Relaxed structures from a DFT study of an ordered monolayer of the carboxylic acid C12H22O2 (R-COOH → RCOO* + H*, R = undec-10-enyl, H* on a surface anion) on bare monoclinic HfO2(001)

They can include metastable forms, forms that only their symmetry keeps from distorting, and reference structures, such as a clean host or a free molecule. Many lattices were held, and may come from another functional. Learned potentials proposed many of the starting structures, and made any amorphous part.

A slab (12 C, 22 H, 8 Hf and 18 O atoms), relaxed in rev-vdW-DF2 with the first 6 atoms held:
60
Lattice="5.0895 0 0 0 5.1842 0 0 0 48" pbc="T T F"
O 4.043 3.686 1
O 1.29 1.035 1.263
Hf 2.806 4.949 1.895
Hf 0.106 2.399 2.099
O 1.55 3.67 2.667
O 3.633 1.3 2.998
O 3.935 3.967 3.574
O 0.865 1.61 4.005
Hf 2.473 2.815 4.465
Hf 4.744 0.224 4.829
O 1.248 4.191 5.282
O 3.175 1.309 5.75
O 3.605 3.852 6.157
O 0.424 0.96 6.69
Hf 2.071 4.961 7.104
Hf 4.305 2.378 7.47
O 0.864 3.535 7.906
O 2.764 1.31 8.394
O 3.186 3.963 8.789
O 5.087 1.598 9.319
Hf 1.636 2.757 9.747
Hf 3.937 0.186 10.126
O 0.48 4.212 10.556
H 1.436 0.24 10.884
O 2.135 0.978 10.896
O 3.119 3.395 11.328
O 4.378 1.588 11.895
C 3.963 2.76 12.106
H 1.265 2.537 13.149
H 4.542 4.567 13.051
C 4.434 3.507 13.329
C 0.629 2.95 13.951
H 3.597 3.475 14.056
H 1.193 3.786 14.401
H 4.847 1.074 14.591
H 2.226 0.777 14.724
C 0.389 1.877 15.012
C 1.687 1.28 15.552
H 4.899 2.315 15.849
H 2.353 2.098 15.891
H 3.27 4.321 16.368
H 0.773 4.689 16.4
C 1.477 0.301 16.708
C 2.775 4.853 17.206
H 3.48 0.469 17.508
H 0.983 0.827 17.55
H 4.323 2.64 18.092
H 1.868 3.093 18.095
C 2.576 3.895 18.38
C 3.882 3.28 18.88
H 4.615 4.087 19.059
H 2.091 4.445 19.211
H 3.036 1.604 19.996
C 3.711 2.462 20.167
C 5.013 1.992 20.743
H 0.713 2.753 20.807
H 3.206 3.107 20.916
C 0.182 0.758 21.182
H 4.512 5.156 21.152
H 1.15 0.494 21.614

A slab (12 C, 22 H, 8 Hf and 18 O atoms), relaxed in rev-vdW-DF2 with the first 6 atoms held:
60
Lattice="5.0895 0 0 0 5.1842 0 0 0 48" pbc="T T F"
O 4.043 3.686 1
O 1.29 1.035 1.263
Hf 2.806 4.949 1.895
Hf 0.106 2.399 2.099
O 1.55 3.67 2.667
O 3.633 1.3 2.998
O 3.936 3.966 3.574
O 0.866 1.608 4.003
Hf 2.475 2.813 4.464
Hf 4.747 0.223 4.829
O 1.25 4.19 5.281
O 3.178 1.308 5.75
O 3.606 3.852 6.157
O 0.428 0.96 6.688
Hf 2.073 4.959 7.105
Hf 4.308 2.377 7.469
O 0.866 3.535 7.908
O 2.767 1.308 8.393
O 3.187 3.959 8.79
O 0.004 1.591 9.314
Hf 1.637 2.753 9.749
Hf 3.943 0.184 10.123
O 0.48 4.208 10.557
H 1.439 0.235 10.881
O 2.139 0.971 10.893
O 3.117 3.384 11.329
O 4.386 1.58 11.892
C 3.952 2.745 12.111
H 4.714 4.472 13.098
C 4.369 3.46 13.368
H 0.125 2.908 13.804
H 2.391 4.152 13.928
H 2.182 1.68 14.008
C 3.211 3.56 14.375
C 2.689 2.2 14.846
H 3.546 1.556 15.125
H 3.572 4.137 15.246
H 0.638 0.494 15.675
H 0.909 3.009 15.793
C 1.74 2.321 16.04
C 1.168 0.987 16.516
H 1.998 0.306 16.789
H 2.281 2.804 16.877
H 4.475 1.81 17.428
H 4.205 4.489 17.355
C 0.217 1.133 17.705
C 4.733 4.987 18.192
H 0.745 1.632 18.542
H 0.472 4.306 18.468
H 2.705 3.316 18.922
H 2.95 0.631 19.103
C 3.773 5.126 19.374
C 3.182 3.779 19.811
H 3.989 3.092 20.12
H 4.294 0.413 20.229
H 1.4 4.675 20.77
C 2.162 3.894 20.904
C 2.115 3.126 21.996
H 2.856 2.34 22.172
H 1.339 3.253 22.753

A slab (12 C, 22 H, 8 Hf and 18 O atoms), relaxed in rev-vdW-DF2 with the first 6 atoms held:
60
Lattice="5.0895 0 0 0 5.1842 0 0 0 48" pbc="T T F"
O 4.043 3.686 1
O 1.29 1.035 1.263
Hf 2.806 4.949 1.895
Hf 0.106 2.399 2.099
O 1.55 3.67 2.667
O 3.633 1.3 2.998
O 3.942 3.972 3.566
O 0.85 1.625 4.03
Hf 2.489 2.803 4.456
Hf 4.745 0.212 4.838
O 1.277 4.212 5.25
O 3.168 1.29 5.746
O 3.625 3.819 6.134
O 0.384 0.888 6.761
Hf 2.084 4.937 7.08
Hf 4.322 2.39 7.488
O 0.924 3.454 7.835
O 2.753 1.294 8.377
O 3.22 3.959 8.748
O 4.998 1.771 9.485
Hf 1.689 2.725 9.743
Hf 3.809 0.245 10.087
O 0.577 4.368 10.432
H 1.175 5.088 10.821
O 2.239 1.176 10.884
O 3.007 3.719 11.316
O 4.166 0.046 12.4
C 3.571 4.116 12.429
H 1.883 1.983 13.12
H 4.312 2.422 13.391
C 3.581 3.223 13.625
C 2.248 2.559 13.988
H 1.496 3.334 14.221
H 3.986 3.8 14.472
H 0.811 0.275 14.764
H 3.24 0.902 14.934
C 2.445 1.629 15.186
C 1.195 0.867 15.618
H 0.39 1.58 15.879
H 2.829 2.212 16.048
H 5.029 3.656 16.458
H 2.304 4.451 16.561
C 1.473 5.139 16.814
C 0.273 4.318 17.28
H 4.51 4.99 17.493
H 1.84 0.571 17.659
H 4.239 1.894 18.144
H 1.457 2.83 18.31
C 0.579 3.472 18.515
C 4.503 2.594 18.961
H 3.604 3.214 19.133
H 0.878 4.137 19.35
H 3.464 0.105 19.813
H 0.678 1.252 20.077
C 4.817 1.798 20.235
C 3.737 0.825 20.597
H 4.997 2.493 21.075
C 3.09 0.779 21.765
H 2.306 0.042 21.958
H 3.322 1.479 22.573

A slab (24 C, 44 H, 24 Hf and 52 O atoms), relaxed in rev-vdW-DF2 with the first 18 atoms held:
144
Lattice="-10.179 5.1842 0 -5.0895 -5.1842 0 0 0 48" pbc="T T F"
O -11.226 -1.498 1
O -6.136 -1.498 1
O -11.226 3.686 1
O -13.978 1.035 1.263
O -8.889 1.035 1.263
O -3.799 1.035 1.263
Hf -12.462 -0.235 1.895
Hf -7.373 -0.235 1.895
Hf -2.283 -0.235 1.895
Hf -4.983 -2.785 2.099
Hf -10.072 2.399 2.099
Hf -4.983 2.399 2.099
O -8.629 -1.515 2.667
O -3.539 -1.515 2.667
O -8.629 3.67 2.667
O -6.546 -3.885 2.998
O -11.635 1.299 2.998
O -6.546 1.299 2.998
O -11.338 -1.215 3.56
O -6.241 -1.234 3.582
O -11.343 3.97 3.588
O -4.207 -3.615 3.989
O -9.302 1.599 3.966
O -4.196 1.568 3.987
Hf -7.708 2.811 4.449
Hf -7.7 -2.385 4.475
Hf -2.607 -2.405 4.47
Hf -5.436 -4.963 4.848
Hf -10.526 0.243 4.814
Hf -5.41 0.204 4.818
O -8.944 -1.002 5.266
O -8.973 4.14 5.343
O -3.89 -1.114 5.364
O -6.959 1.295 5.679
O -7.005 -3.908 5.759
O -12.098 1.29 5.757
O -11.673 -1.329 6.105
O -6.595 -1.366 6.187
O -1.48 -1.347 6.17
O -9.699 1.064 6.599
O -4.623 -4.149 6.703
O -4.618 0.971 6.65
Hf -3.044 -0.302 7.115
Hf -13.201 -0.248 7.117
Hf -8.097 -0.165 7.051
Hf -5.811 2.429 7.404
Hf -5.907 -2.837 7.539
Hf -10.927 2.407 7.546
O -9.344 -1.489 7.903
O -9.346 3.653 8.115
O -4.504 -1.388 8.185
O -7.369 1.362 8.241
O -7.473 -3.937 8.346
O -12.513 1.252 8.419
O -11.964 -1.311 8.686
O -1.932 -1.367 8.757
O -6.989 -1.249 8.867
O -10.007 1.491 9.222
O -4.974 1.684 9.282
O -5.137 -3.681 9.41
Hf -8.332 2.562 9.692
Hf -8.654 -2.143 9.807
Hf -5.551 -0.118 9.845
Hf -3.418 -2.618 9.909
Hf -11.318 0.157 10.047
Hf -1.673 0.331 10.099
O -3.639 -0.621 10.484
O -7.152 1.112 10.747
O -9.763 -0.873 10.785
O -7.634 -3.357 11.004
O -12.807 -1.051 10.986
O -12.298 1.617 11.012
O -10.766 4.295 11.391
H -7.434 0.853 11.646
O -9.525 2.446 11.612
O -6.008 -1.015 11.654
H -13.293 -0.732 11.765
O -4.64 -2.785 11.887
C -10.425 3.223 12.04
C -5.611 -2.078 12.279
H -7.971 -1.148 12.799
H -2.648 -1.082 12.948
H -6.774 -3.471 13.326
H -11.464 1.912 13.303
C -11.061 2.936 13.377
C -6.412 -2.447 13.511
H -10.201 -0.821 13.508
C -7.595 -1.505 13.77
C -1.966 -1.264 13.798
H -9.109 -3.032 13.95
H -1.503 -0.291 14.043
H -10.241 2.892 14.121
H -7.249 -0.607 14.314
H -5.722 -2.511 14.369
H -12.753 -0.401 14.351
C -8.792 -2.121 14.493
C -9.957 -1.126 14.544
H -4.438 -0.418 14.559
H -3.326 -2.676 14.703
H -6.498 2.637 14.702
C -2.796 -1.747 14.987
H -9.62 -0.206 15.065
C -11.21 -1.654 15.239
C -3.799 -0.682 15.427
C -12.324 -0.608 15.353
H -8.525 -2.443 15.519
H -4.777 -4.812 15.632
H -3.256 0.247 15.68
H -11.884 0.348 15.693
H -2.137 -2.016 15.836
H -6.105 0.423 15.953
H -8.85 3.261 15.964
H -10.945 -2.002 16.256
C -8.341 4.175 16.328
H -5.22 -2.02 16.364
C -4.696 -1.074 16.6
C -14.462 0.088 16.584
H -8.269 0.934 16.784
C -5.735 0.009 16.911
H -13.946 0.996 16.948
H -6.815 -3.993 16.978
H -7.338 -1.395 17.218
H -10.933 3.934 17.223
H -10.667 1.399 17.306
H -7.876 3.896 17.293
H -5.249 0.855 17.434
H -4.081 -1.287 17.495
C -10.435 4.847 17.605
C -6.94 -0.487 17.711
H -9.629 -0.924 17.815
C -8.061 0.549 17.801
C -6.382 -4.471 17.868
C -10.502 0.962 18.301
C -9.365 -0.011 18.388
H -7.731 1.422 18.394
H -9.95 4.553 18.553
H -6.626 -0.805 18.723
C -6.807 -4.086 19.075
H -7.572 -3.317 19.195
H -12.105 2.058 19.16
C -11.297 1.336 19.306
H -9.216 -0.329 19.435
H -1.312 0.653 19.989
H -11.168 0.935 20.315

A slab (24 C, 44 H, 24 Hf and 52 O atoms), relaxed in rev-vdW-DF2 with the first 18 atoms held:
144
Lattice="-10.179 5.1842 0 -5.0895 -5.1842 0 0 0 48" pbc="T T F"
O -11.226 -1.498 1
O -6.136 -1.498 1
O -11.226 3.686 1
O -13.978 1.035 1.263
O -8.889 1.035 1.263
O -3.799 1.035 1.263
Hf -12.462 -0.235 1.895
Hf -7.373 -0.235 1.895
Hf -2.283 -0.235 1.895
Hf -4.983 -2.785 2.099
Hf -10.072 2.399 2.099
Hf -4.983 2.399 2.099
O -8.629 -1.515 2.667
O -3.539 -1.515 2.667
O -8.629 3.67 2.667
O -6.546 -3.885 2.998
O -11.635 1.299 2.998
O -6.546 1.299 2.998
O -11.334 -1.217 3.563
O -6.248 -1.218 3.582
O -11.332 3.963 3.58
O -4.217 -3.597 4.005
O -9.296 1.588 3.976
O -4.226 1.612 4.001
Hf -7.709 -2.37 4.471
Hf -2.608 -2.389 4.461
Hf -7.693 2.797 4.457
Hf -5.438 -4.965 4.84
Hf -10.515 0.223 4.82
Hf -5.428 0.227 4.824
O -8.931 -0.997 5.301
O -3.841 -1.003 5.259
O -8.959 4.134 5.313
O -7.005 -3.886 5.741
O -12.09 1.284 5.742
O -6.993 1.292 5.748
O -11.65 -1.356 6.121
O -6.584 -1.354 6.181
O -1.493 -1.351 6.169
O -9.699 1.045 6.632
O -4.674 -4.23 6.707
O -4.652 0.959 6.68
Hf -13.198 -0.26 7.078
Hf -3.05 -0.27 7.086
Hf -8.081 -0.179 7.104
Hf -5.914 -2.825 7.482
Hf -10.938 2.382 7.496
Hf -5.823 2.405 7.508
O -4.265 -1.69 7.863
O -9.316 -1.524 7.958
O -9.402 3.67 8.061
O -7.458 -3.917 8.349
O -12.513 1.261 8.353
O -7.409 1.329 8.407
O -12.031 -1.294 8.673
O -1.93 -1.274 8.843
O -6.903 -1.22 8.872
O -10.091 1.524 9.241
O -4.974 1.632 9.326
O -5.125 -3.666 9.487
Hf -3.439 -2.515 9.701
Hf -8.477 2.675 9.687
Hf -8.655 -2.147 9.896
Hf -11.449 0.212 10.037
Hf -1.559 0.39 10.072
Hf -5.91 0.087 10.19
O -4.262 -0.936 10.571
O -10.018 -0.977 10.72
O -13.145 -0.804 10.843
O -7.809 -3.602 11.018
O -12.455 1.71 10.978
O -7.153 1.663 10.959
O -7.41 -1.032 11.381
H -13.716 -0.338 11.477
O -9.679 2.529 11.594
O -10.936 4.385 11.585
H -7.154 1.868 11.912
C -10.56 3.26 12.122
C -6.906 -0.798 12.559
O -5.918 -0.008 12.59
H -2.959 -2.158 12.776
H -9.477 -1.439 12.854
C -11.095 2.877 13.474
H -7.276 -2.566 13.581
H -10.85 1.811 13.605
C -2.413 -2.066 13.725
C -7.497 -1.493 13.74
H -4.935 -3.286 13.874
C -9.022 -1.334 13.852
H -6.492 2.725 13.886
H -2.593 -1.043 14.097
H -9.264 -0.31 14.194
H -10.484 3.428 14.218
H -12.822 1.074 14.365
H -4.257 1.806 14.452
H -6.974 -1.168 14.652
C -13.132 2.081 14.712
C -9.627 -2.366 14.8
C -4.472 -3.093 14.863
C -6.059 2.897 14.893
H -8.585 1.67 14.984
H -1.862 0.787 15.07
H -4.81 -2.084 15.165
H -11.46 -1.265 15.185
H -14.771 0.052 15.569
H -6.287 0.87 15.584
H -12.661 2.216 15.705
H -9.194 -2.255 15.814
C -4.959 -4.131 15.876
C -6.629 1.88 15.879
C -6.475 -4.185 16.047
C -8.151 1.892 15.979
H -10.652 0.7 16.133
H -8.498 2.91 16.244
H -3.829 -0.257 16.257
H -6.847 -3.19 16.357
H -8.343 -0.123 16.746
H -1.473 -1.042 16.761
H -4.491 -3.928 16.857
H -6.199 2.063 16.883
C -8.685 0.897 17.009
C -1.838 -0.042 17.069
C -10.207 0.907 17.124
H -12.732 -0.375 17.218
C -3.355 -0.089 17.243
H -5.819 -1.417 17.319
H -10.552 1.919 17.411
H -3.72 0.896 17.59
H -3.395 -2.147 17.893
H -10.363 -1.116 17.857
H -1.359 0.172 18.045
H -8.236 1.122 17.996
C -10.745 -0.114 18.139
C -3.82 -1.177 18.221
C -12.242 -0.147 18.174
C -5.313 -1.289 18.287
H -10.346 0.107 19.145
H -3.411 -0.985 19.229
H -14.094 0.082 19.187
C -13.003 0.106 19.241
H -7.144 -1.312 19.36
C -6.056 -1.228 19.395
H -12.562 0.345 20.213
H -5.603 -1.092 20.38

A slab (24 C, 44 H, 24 Hf and 52 O atoms), relaxed in rev-vdW-DF2 with the first 18 atoms held:
144
Lattice="-10.179 5.1842 0 -5.0895 -5.1842 0 0 0 48" pbc="T T F"
O -11.226 -1.498 1
O -6.136 -1.498 1
O -11.226 3.686 1
O -13.978 1.035 1.263
O -8.889 1.035 1.263
O -3.799 1.035 1.263
Hf -12.462 -0.235 1.895
Hf -7.373 -0.235 1.895
Hf -2.283 -0.235 1.895
Hf -4.983 -2.785 2.099
Hf -10.072 2.399 2.099
Hf -4.983 2.399 2.099
O -8.629 -1.515 2.667
O -3.539 -1.515 2.667
O -8.629 3.67 2.667
O -6.546 -3.885 2.998
O -11.635 1.299 2.998
O -6.546 1.299 2.998
O -11.338 -1.216 3.568
O -6.247 -1.219 3.578
O -11.335 3.962 3.589
O -4.212 -3.603 4
O -9.298 1.59 3.976
O -4.219 1.603 3.993
Hf -7.707 -2.373 4.464
Hf -2.61 -2.391 4.469
Hf -7.7 2.801 4.462
Hf -5.43 -4.969 4.841
Hf -10.525 0.231 4.819
Hf -5.427 0.228 4.82
O -8.94 -1 5.293
O -3.85 -1.018 5.273
O -8.964 4.126 5.333
O -6.992 -3.884 5.731
O -12.09 1.287 5.744
O -6.991 1.296 5.743
O -11.655 -1.346 6.132
O -6.586 -1.349 6.169
O -1.492 -1.348 6.194
O -9.696 1.056 6.631
O -4.65 -4.215 6.7
O -4.638 0.977 6.659
Hf -13.195 -0.258 7.105
Hf -3.051 -0.264 7.092
Hf -8.099 -0.191 7.085
Hf -5.901 -2.827 7.465
Hf -10.92 2.388 7.523
Hf -5.819 2.408 7.497
O -4.3 -1.63 7.912
O -9.338 -1.518 7.952
O -9.388 3.673 8.101
O -7.426 -3.924 8.328
O -12.497 1.267 8.368
O -7.371 1.283 8.411
O -12.019 -1.308 8.703
O -6.961 -1.27 8.827
O -1.952 -1.262 8.875
O -10.061 1.525 9.255
O -4.959 1.624 9.303
O -5.092 -3.657 9.45
Hf -8.432 2.659 9.744
Hf -3.464 -2.462 9.753
Hf -8.661 -2.159 9.892
Hf -6.013 0.078 10.048
Hf -11.438 0.229 10.052
Hf -1.503 0.4 10.062
O -4.416 -0.949 10.643
O -9.962 -0.938 10.727
O -13.121 -0.796 10.863
O -7.794 -3.619 10.981
O -7.097 1.618 10.977
O -12.453 1.733 10.979
O -7.289 -0.984 11.459
H -13.658 -0.383 11.56
O -9.668 2.535 11.593
O -10.923 4.388 11.58
H -7.312 1.379 11.946
C -10.561 3.256 12.115
H -2.976 -1.976 12.739
C -7.671 -0.696 12.706
H -8.233 -2.748 13.005
H -10.36 -1.397 13.092
O -7.511 0.442 13.188
C -11.129 2.857 13.446
C -8.279 -1.789 13.541
H -10.926 1.779 13.554
C -2.437 -2.021 13.696
H -5.073 -3.127 13.785
C -9.718 -1.471 13.987
H -12.99 1.085 14.112
H -2.558 -1.034 14.172
H -10.498 3.359 14.207
H -7.241 2.788 14.333
H -7.639 -1.868 14.439
H -9.736 -0.485 14.486
H -5.04 1.642 14.455
C -13.23 2.068 14.569
C -4.564 -3.03 14.765
C -10.26 -2.547 14.925
H -2.007 0.927 15.008
H -4.839 -2.032 15.157
H -14.918 0.078 15.332
C -6.649 2.817 15.268
H -9.165 1.633 15.436
H -12.736 2.065 15.56
C -5.056 -4.117 15.723
H -11.901 -1.365 15.712
H -6.89 0.748 15.816
H -9.661 -2.566 15.857
C -6.562 -4.133 15.97
H -3.948 -0.122 16.238
C -7.166 1.74 16.221
H -6.879 -3.153 16.374
C -8.678 1.785 16.419
H -1.592 -1.035 16.54
H -11.197 0.653 16.59
H -4.537 -4.001 16.693
H -8.982 2.792 16.766
C -1.903 -0.05 16.94
H -8.908 -0.271 17.062
C -3.408 -0.062 17.203
H -6.657 1.83 17.201
H -5.927 -1.259 17.328
C -9.2 0.742 17.407
C -10.717 0.803 17.576
H -3.508 -2.17 17.654
H -13.287 -0.459 17.697
H -3.714 0.898 17.661
H -1.361 0.075 17.898
H -11.012 1.816 17.911
C -3.861 -1.22 18.104
C -5.35 -1.27 18.264
H -10.937 -1.238 18.252
H -8.709 0.887 18.389
C -12.77 -0.198 18.63
C -11.273 -0.23 18.568
H -3.376 -1.149 19.094
C -6.011 -1.304 19.424
H -7.102 -1.331 19.46
H -10.849 -0.051 19.572
H -14.589 0.186 19.658
C -13.497 0.154 19.693
H -5.482 -1.304 20.381
H -13.024 0.425 20.642

A slab (24 C, 44 H, 24 Hf and 52 O atoms), relaxed in rev-vdW-DF2 with the first 18 atoms held:
144
Lattice="-10.179 5.1842 0 -5.0895 -5.1842 0 0 0 48" pbc="T T F"
O -11.226 -1.498 1
O -6.136 -1.498 1
O -11.226 3.686 1
O -13.978 1.035 1.263
O -8.889 1.035 1.263
O -3.799 1.035 1.263
Hf -12.462 -0.235 1.895
Hf -7.373 -0.235 1.895
Hf -2.283 -0.235 1.895
Hf -4.983 -2.785 2.099
Hf -10.072 2.399 2.099
Hf -4.983 2.399 2.099
O -8.629 -1.515 2.667
O -3.539 -1.515 2.667
O -8.629 3.67 2.667
O -6.546 -3.885 2.998
O -11.635 1.299 2.998
O -6.546 1.299 2.998
O -11.338 -1.211 3.587
O -6.247 -1.215 3.567
O -11.326 3.958 3.571
O -4.206 -3.598 3.992
O -9.316 1.603 4.009
O -4.231 1.616 3.996
Hf -7.712 -2.366 4.451
Hf -2.599 -2.388 4.46
Hf -7.697 2.799 4.478
Hf -5.409 -4.979 4.823
Hf -10.515 0.217 4.849
Hf -5.448 0.239 4.819
O -3.833 -0.981 5.223
O -8.931 -0.992 5.283
O -8.934 4.149 5.318
O -6.995 -3.895 5.721
O -12.093 1.285 5.778
O -7.013 1.295 5.756
O -6.584 -1.349 6.132
O -11.652 -1.358 6.185
O -1.481 -1.37 6.159
O -4.641 -4.212 6.659
O -9.731 0.983 6.724
O -4.659 0.969 6.668
Hf -3.033 -0.228 7.028
Hf -13.17 -0.223 7.109
Hf -8.099 -0.243 7.13
Hf -5.914 -2.827 7.407
Hf -10.953 2.362 7.538
Hf -5.859 2.363 7.554
O -4.278 -1.641 7.792
O -9.293 -1.649 7.933
O -9.424 3.704 8.024
O -7.413 -3.925 8.333
O -7.333 1.176 8.438
O -12.475 1.242 8.453
O -12.079 -1.307 8.787
O -6.915 -1.333 8.804
O -1.972 -1.277 8.76
O -5.022 -3.65 9.288
O -10.104 1.64 9.396
O -4.98 1.561 9.384
Hf -3.567 -2.338 9.595
Hf -8.461 -2.457 9.834
Hf -8.688 3.049 9.869
Hf -1.229 0.216 9.965
Hf -11.19 0.087 10.129
Hf -6.206 0.16 10.102
O -4.576 -0.978 10.501
O -9.791 -1.129 10.553
O -10.127 4.127 10.804
O -7.564 -3.911 10.992
O -7.565 1.627 10.96
O -12.562 2.049 11.155
O -12.722 -0.788 11.257
O -7.341 -1.27 11.357
H -13.438 -0.347 11.753
H -7.375 1.824 11.898
O -10.809 1.15 12.126
C -11.719 2.016 12.159
C -6.981 -0.849 12.536
O -6.166 0.116 12.565
H -9.537 -1.483 12.814
H -1.542 -1.212 12.936
H -3.893 -2.139 12.972
C -11.937 2.953 13.305
H -7.361 -2.611 13.589
C -7.569 -1.536 13.727
C -3.203 -2.313 13.817
C -9.097 -1.359 13.817
H -5.582 -3.807 13.898
H -13.41 0.685 13.891
H -6.586 2.795 13.861
H -9.338 -0.326 14.129
H -11.204 2.715 14.093
H -4.374 1.792 14.43
H -3.376 -1.481 14.518
C -13.708 1.55 14.519
H -7.063 -1.189 14.641
C -5.017 -3.715 14.847
C -9.719 -2.371 14.775
H -8.705 1.725 14.925
C -6.15 2.925 14.872
H -2.411 0.382 15.14
H -11.524 -1.239 15.195
H -5.329 -2.749 15.289
H -13.107 1.469 15.445
H -10.273 4.549 15.355
H -6.419 0.886 15.504
C -5.441 -4.836 15.793
H -9.278 -2.266 15.787
C -6.744 1.893 15.827
C -8.268 1.926 15.923
C -1.849 0.415 16.094
H -10.784 0.736 16.08
H -8.601 2.943 16.205
H -4.399 -0.505 16.309
H -7.17 -3.785 16.543
H -2.141 -1.676 16.579
H -4.873 -4.759 16.739
H -8.476 -0.097 16.658
H -6.316 2.04 16.839
C -8.808 0.921 16.94
C -2.364 -0.684 17.019
C -10.329 0.933 17.07
H -12.832 -0.408 17.169
H -6.478 -1.541 17.262
C -3.867 -0.574 17.278
H -10.671 1.939 17.375
H -4.148 -2.691 17.553
H -10.445 -1.097 17.791
H -4.088 0.372 17.808
H -8.353 1.127 17.927
H -1.817 -0.649 17.981
C -4.437 -1.756 18.073
C -12.343 -0.172 18.124
C -10.847 -0.105 18.079
C -5.929 -1.701 18.201
H -3.973 -1.809 19.075
H -10.448 0.118 19.085
H -14.193 -0.003 19.154
C -13.103 0.047 19.2
C -6.621 -1.815 19.337
H -7.711 -1.76 19.354
H -12.659 0.284 20.171
H -6.117 -1.967 20.296

A slab (24 C, 44 H, 24 Hf and 52 O atoms), relaxed in rev-vdW-DF2 with the first 18 atoms held:
144
Lattice="-10.179 5.1842 0 -5.0895 -5.1842 0 0 0 48" pbc="T T F"
O -11.226 -1.498 1
O -6.136 -1.498 1
O -11.226 3.686 1
O -13.978 1.035 1.263
O -8.889 1.035 1.263
O -3.799 1.035 1.263
Hf -12.462 -0.235 1.895
Hf -7.373 -0.235 1.895
Hf -2.283 -0.235 1.895
Hf -4.983 -2.785 2.099
Hf -10.072 2.399 2.099
Hf -4.983 2.399 2.099
O -8.629 -1.515 2.667
O -3.539 -1.515 2.667
O -8.629 3.67 2.667
O -6.546 -3.885 2.998
O -11.635 1.299 2.998
O -6.546 1.299 2.998
O -11.336 -1.217 3.59
O -6.246 -1.209 3.571
O -11.324 3.959 3.57
O -4.219 -3.583 4.012
O -9.311 1.596 4.001
O -4.236 1.623 4.008
Hf -7.709 -2.369 4.455
Hf -2.6 -2.382 4.461
Hf -7.697 2.79 4.47
Hf -5.421 -4.978 4.829
Hf -10.511 0.215 4.839
Hf -5.448 0.238 4.827
O -3.82 -0.956 5.228
O -8.934 -1.011 5.303
O -8.93 4.15 5.307
O -6.994 -3.881 5.726
O -12.08 1.284 5.744
O -7.015 1.29 5.735
O -6.574 -1.335 6.14
O -11.647 -1.363 6.205
O -1.477 -1.36 6.153
O -4.672 -4.251 6.698
O -9.72 0.966 6.706
O -4.678 0.966 6.723
Hf -13.193 -0.256 7.11
Hf -8.086 -0.233 7.125
Hf -3.034 -0.234 7.052
Hf -5.891 -2.803 7.421
Hf -10.925 2.364 7.496
Hf -5.825 2.412 7.561
O -4.236 -1.674 7.779
O -9.253 -1.665 7.972
O -9.378 3.63 8.01
O -7.429 -3.893 8.344
O -12.502 1.272 8.356
O -7.328 1.252 8.383
O -6.917 -1.277 8.821
O -1.922 -1.286 8.76
O -12.097 -1.227 8.861
O -5.087 -3.557 9.325
O -10.16 1.616 9.366
O -5.059 1.707 9.542
Hf -3.443 -2.485 9.62
Hf -8.39 -2.513 9.827
Hf -8.623 2.869 9.912
Hf -1.108 0.132 9.96
Hf -6.368 0.281 10.127
Hf -11.405 0.266 10.172
O -4.398 -0.879 10.499
O -9.578 -0.897 10.59
O -9.97 4.105 10.767
H -3.808 -0.176 10.903
O -2.554 1.051 10.919
O -7.899 1.261 10.893
O -12.665 1.625 10.926
H -8.994 -0.201 11.007
O -7.084 -1.461 11.415
O -12.434 -1.281 11.405
O -5.921 0.132 12.376
C -6.436 -1.017 12.471
C -12.122 -0.751 12.568
O -11.221 0.125 12.552
H -7.239 -3.614 12.917
H -8.044 2.003 13.001
H -5.184 -2.27 13.546
H -8.841 4.366 13.595
C -6.217 -1.881 13.675
C -12.896 -1.175 13.776
C -7.189 -3.042 13.853
H -8.208 -2.652 14.027
C -7.831 2.486 13.968
H -2.426 -0.605 14.057
H -9.051 0.06 14.113
H -6.822 2.138 14.257
H -6.17 -1.218 14.556
H -12.501 -0.643 14.655
H -9.868 2.35 14.686
H -5.725 -4.264 14.877
C -6.791 -3.98 14.992
C -2.556 -0.064 15.016
C -8.858 2.013 14.994
H -10.127 -1.978 15.11
H -3.626 0.217 15.061
C -8.848 0.489 15.113
H -2.867 -2.86 15.272
H -7.833 0.155 15.403
H -10.869 0.284 15.865
H -6.861 -3.458 15.966
H -8.661 2.471 15.983
C -9.834 -1.613 16.114
C -9.854 -0.084 16.111
H -11.332 3.915 16.143
C -3.071 -2.274 16.191
H -4.143 -2.001 16.152
C -2.226 -1 16.177
H -5.722 0.96 16.228
H -8.791 -1.951 16.263
H -13.679 0.15 16.608
H -6.69 3.165 16.992
H -2.368 -0.46 17.135
H -9.63 0.294 17.129
C -10.717 -2.272 17.172
C -5.453 1.392 17.211
H -4.763 -4.105 17.419
H -4.38 1.162 17.361
C -13.003 2.044 17.425
C -13.877 0.792 17.488
H -11.935 1.753 17.467
H -9.335 3.226 18.036
H -7.349 0.856 18.15
H -10.47 -1.856 18.169
H -3.004 -2.532 18.333
C -6.266 0.707 18.317
H -7.941 -1.523 18.409
C -5.964 -0.757 18.445
C -6.87 -1.738 18.475
H -4.898 -1.015 18.527
H -6.582 -2.786 18.586
H -12.591 -0.32 18.821
C -13.657 -0.019 18.775
C -9.439 3.949 18.857
H -6.026 1.206 19.278
H -13.842 0.627 19.652
H -10.948 2.806 19.82
C -10.328 3.705 19.823
H -10.466 4.4 20.657
